Task: estimate the RPBE result for one adsorbed copper atom on the (110) surface of Cu (remark: the same calculation in r2SCAN+rVV10 missed its lab check on barriers).
Answer: adatom migration barrier for hopping in the most favourable direction 0.270 eV, activation energy for adatom hopping in the second easiest direction 1.036 eV and adatom–surface atom exchange barrier, Eex 0.319 eV